Simulation summary

| formula | space group | system | theory | energy relative to the unstrained cell [meV/atom] | mean in-plane stress, positive in tension [GPa] |
|---|---|---|---|---|---|
| Ni5GaP (nickel gallium phosphide) | P4/mmm, #123 | +0.8% equibiaxial strain in (100) | PET-OMat-S (machine-learned potential) | 1.113 | 1.902 |